DFT results

A Sc–F defect pair (ScHf–FO) in o-HfO$_{2}$ (space group Pca2$_{1}$, no. 29) (charge +1, spin 1/2, on the O site with 3 Hf at a mean 2.10 Å, about C1 symmetry, nucleus: F with 1 Sc at 2.15 Å, 2 Hf at 2.24 to 2.26 Å and 1 O at 2.47 Å, part of the defect, 2.96 Å from the atom with the most spin) was studied in PBEsol on HSE06 geometries (remark: a lower, rearranged state exists; the electron may be partly the host's own), where its net spin on the atom (in its Voronoi cell) equals 0.000 electrons.